Within r²SCAN+rVV10, the band of the bend of OH bonded to Si (mixed with the Si-O stretch of OH bonded to Si; motion of the slab's own bonds; 5 modes per cell) at the reacting site after the step O-SiMe3* + Al2Me6 → O-Al2Me5* + SiMe4 (earlier: SiMe3(NMe2) binds at O-H and loses NMe2 as HNMe2) on (101) surface of α-cristobalite SiO2 with 4.9 Q³ silanols/nm² (computational cell 1.6 nm² in area) (remark: such values missed their lab check in r2SCAN+rVV10; the product may have lower forms) is found to have an intensity-weighted centroid of the harmonic frequencies of 879 cm⁻¹.
Within PBEsol at r²SCAN's lattice, the Va(O)-Si(Y) complex in cubic Y2O3 (space group Ia-3) (charge +1, C1 symmetry, local vibrational mode: the 2nd highest of 3) (remark: its lab check passed, but had no case like this) is found to have a harmonic frequency ω of 642 cm⁻¹.
Within r²SCAN+rVV10, the band of the torsion of CH3 bonded to Si (mixed with the torsion of CH3 bonded to N; one mode per cell) at the reacting site after the step SiMe3* → SiMe2* + Me* (earlier: SiMe3(NMe2) dissociates at its bond to NMe2) on uncovered (0001) face of ruthenium (computational cell 1.0 nm² in area) (remark: such values missed their lab check in r2SCAN+rVV10; the product may have lower forms) is found to have a harmonic frequency ω of 370 cm⁻¹ and a ν̃_harm with H replaced by ²H of 260 cm⁻¹.
The Li(i)-Si(As) complex in zinc blende GaAs (space group F-43m) (charge 0, C3v symmetry, local vibrational mode: the highest of 4, shared by the defect's Si and Li) was studied in r²SCAN, where its harmonic frequency ω equals 451 cm⁻¹, its harmonic vibrational frequency (64-site supercell, single k-point) equals 458 cm⁻¹, its vibrational frequency in the harmonic approximation with lithium-6 rather than lithium-7 in the defect centre equals 466 cm⁻¹ and its ω_harm (defect ²⁸Si → ³⁰Si) equals 443 cm⁻¹.
Within rev-vdW-DF2, the band of the antisymmetric Hf-O stretch of O bonded to three Hf (the highest in wavenumber of 3 such; one mode per cell) at the reacting site before the step O-H* + (O)2HfCl2* → (O)3HfCl* + HCl (earlier: HfCl4 binds at O-H and loses Cl as HCl, then the grafted group loses Cl as HCl to another O-H; one surface proton had also moved) on hydroxylated m-HfO2(001) with 7.6 bridging OH/nm² (computational cell 1.1 nm² in area) (remark: such values missed their lab check in r2SCAN+rVV10) is found to have a harmonic frequency ω of 737 cm⁻¹.
The H(i)-H(i) complex in 3C-SiC (space group F-43m) (3C polytype, charge 0, Cs symmetry, local vibrational mode: the 3rd highest of 5, a bend or wag of H across its bond to Si) was studied in RPBE at r²SCAN's lattice, where its harmonic frequency ω equals 1384 cm⁻¹.
Within PBEsol at r²SCAN's lattice, the Zn(Ga)-S(N) complex in wurtzite GaN (space group P63mc) (charge 0, Cs symmetry, local vibrational mode: the 2nd highest of 3, in a phonon gap) (remark: its lab check passed, but had no case like this) is found to have a harmonic frequency ω of 402 cm⁻¹.
Within rev-vdW-DF2, the band of the symmetric Ge-H stretch of GeH3 bonded to Ge (one mode per cell) at the reacting site after the step Ge2H6(g) → Ge2H5* + H* (at the two atoms of one dimer (bare Si and bare Si)) on Si(001)-(2×1) surface terminated with hydrogen except at the reaction site (computational cell 2.4 nm² in area) (remark: the product may have lower forms) is found to have a harmonic frequency ω of 2045 cm⁻¹.
Within r²SCAN, Al on Ge's site next to interstitial H in diamond-cubic Ge (space group Fd-3m) (at the measured lattice, charge 0, Cs symmetry, local vibrational mode: the 3rd highest of 5) (remark: the cell may be too small) is found to have a harmonic frequency ω of 409 cm⁻¹, a harmonic vibrational frequency (64-site supercell, single k-point) of 412 cm⁻¹ and a harmonic wavenumber with deuterium substituted for the hydrogen atom of the defect of 407 cm⁻¹.
Within r²SCAN+rVV10, the band of the C-C stretch of CH3 bonded to C (mixed with the rock of CH3 bonded to C; one mode per cell) at the reacting site after the step O-H* + Ru(EtCp)2 → O-Ru(EtCp)* + EtCpH on hydroxylated α-Al2O3(0001) with a bridging OH density of 15.3 nm⁻² (computational cell 1.4 nm² in area) (remark: such values missed their lab check in r2SCAN+rVV10; the product may have lower forms) is found to have a harmonic frequency ω of 984 cm⁻¹ and a ν̃_harm with H replaced by ²H of 761 cm⁻¹.
Within rev-vdW-DF2, the band of the rock of CH3 bonded to N (the 2nd highest in wavenumber of 3 such; one mode per cell) at the reacting site after the step N-H* + Mo(NtBu)2(NMe2)2 → N-Mo(NtBu)2(NMe2)* + HNMe2 on NH2/NH-terminated β-Si3N4(0001) (6.0 NH2 nm⁻², 6.0 NH nm⁻²) (computational cell 1.5 nm² in area) (remark: such values missed their lab check in r2SCAN+rVV10; the product may have lower forms) is found to have a harmonic frequency ω of 1102 cm⁻¹.
The P(Ge)-B(Ge) complex in zinc blende SiGe (space group F-43m) (an ordered alloy, charge 0, Cs symmetry, local vibrational mode: the 7th highest of 10, in a phonon gap) was studied in r²SCAN (remark: its lab check passed, but had no case like this), where its harmonic frequency ω equals 290 cm⁻¹ and its harmonic local-mode frequency with boron-10 substituted for the defect's boron-11 atom equals 292 cm⁻¹.
Within PBEsol at r²SCAN's lattice, the Va(P)-N(P) complex in zinc blende InP (charge -1, C1 symmetry, local vibrational mode: the highest of 3) is found to have a harmonic vibrational frequency (64-site supercell, single k-point) of 461 cm⁻¹.
Within GGA-PBEsol, the band of the antisymmetric deformation of CH3 bonded to Pt (6 modes per cell) at the reacting site after the step Pt(MeCp)Me3 → C9H15Pt* + H* (Pt(MeCp)Me3 dissociates at a C-H bond of the ring's methyl) on Ir(111) with fcc-site O at one-quarter-monolayer coverage in a (2×2) arrangement (computational cell 1.0 nm² in area) (remark: such values missed their lab check in r2SCAN+rVV10; the product may have lower forms) is found to have an intensity-weighted centroid of the harmonic frequencies of 1389 cm⁻¹.
Within r²SCAN, the Si(Al)-B(Al) complex in wurtzite AlN (charge 0, C1 symmetry, local vibrational mode: the highest of 3, mainly a stretch of N-Si) is found to have a harmonic frequency ω of 966 cm⁻¹, an ω_harm (defect ²⁸Si → ³⁰Si) of 959 cm⁻¹ and a harmonic wavenumber after ¹⁴N → ¹⁵N isotope substitution at an N site 1.69 Å from the defect Si atom of 944 cm⁻¹.
Within HSE06 at r²SCAN's lattice, N on O's site next to a vacancy of Zn in wurtzite ZnO (space group P63mc) (charge -2, Cs symmetry, local vibrational mode: the 3rd highest of 3, in a phonon gap) (remark: its lab check passed, but had no case like this) is found to have a harmonic frequency ω of 318 cm⁻¹.